Calculated properties

[r2SCAN molecular dynamics] AlAs [F-43m], recoiling Al atom, bonded to 4 As, 144-atom cell at 0 K, kicked along [0.27 -0.77 1], 48° from pointing at a bonded neighbour, on a line that passes 1.0 Å from the Al atom 3.9 Å ahead: greatest kinetic energy of any other atom (after a recoil of 6.91 eV) = 1.3 eV, greatest kinetic energy of any other atom (after a recoil of 8.29 eV) = 1.0 eV, greatest kinetic energy of any other atom (after a recoil of 9.95 eV) = 1.5 eV, greatest kinetic energy of any other atom (after a recoil of 10.9 eV) = 0.7 eV, greatest kinetic energy of any other atom (after a recoil of 11.9 eV) = 0.7 eV
[r2SCAN molecular dynamics] trisilicon tetranitride (Si3N4), lattice N atom given an initial recoil energy, β-Si3N4, site on a 3-fold axis, CN = 3 (Si), 182 atoms, T = 0 K, recoil along the Miller–Bravais direction [-0.96 1 -0.04 0.97], 15° from the closest bond vector, passing 0.5 Å from the Si atom 1.7 Å along the path: greatest kinetic energy of any other atom (after a recoil of 35.7 eV) = 18.0 eV, greatest kinetic energy of any other atom (after a recoil of 39.1 eV) = 19.9 eV, greatest kinetic energy of any other atom (after a recoil of 42.8 eV) = 21.7 eV
[r2SCAN molecular dynamics] GaP [F-43m], recoiling Ga atom, bonded to 4 P, 144-atom cell at 0 K, kicked along [1 1 0.17], 28° from pointing at a bonded neighbour, on a line that passes 0.5 Å from the Ga atom 3.8 Å ahead: greatest kinetic energy of any other atom (after a recoil of 20.6 eV) = 6.5 eV, greatest kinetic energy of any other atom (after a recoil of 24.8 eV) = 7.7 eV, greatest kinetic energy of any other atom (after a recoil of 29.7 eV) = 9.0 eV, greatest kinetic energy of any other atom (after a recoil of 32.6 eV) = 9.7 eV, greatest kinetic energy of any other atom (after a recoil of 35.7 eV) = 10.4 eV
[r2SCAN molecular dynamics] indium gallium zinc oxide (InGaZnO4), lattice O atom given an initial recoil energy, layered structure with Ga/Zn ordering, lattice parameters b < a < c, bonded to 1 Ga and 3 In, 182-atom cell, 0 K, knock-on direction roughly 3° off [010], 43° away from the nearest bond direction, path passing 0.2 Å from the O atom 3.3 Å ahead (remark: may be off, as a trajectory didn't conserve energy well): greatest kinetic energy of any other atom (after a recoil of 15.7 eV) = 1.0 eV